Computed values

AM05 run on cesium potassium silver oxide Cs3KAg4O4 (Imm2, #44) (remark: doubtful: it includes the strain energy of another functional's geometry) finished: E_mix (ref. CsAgO and KAgO, both I4/mmm) = 11.63 meV atom⁻¹
HSE06 hybrid DFT run on cesium potassium silver oxide CsK3Ag4O4 (Imm2, #44) (remark: doubtful: it includes the strain energy of another functional's geometry) finished: E_mix (ref. CsAgO and KAgO, both I4/mmm) = 18.12 meV atom⁻¹